Computed values

compound & space group & functional & electronic density of states near the Fermi level (within about 0.2 eV) [states/eV per atom] \\
\hline
Rh2CdSn3 & Fmmm & r2SCAN & 0.534 \\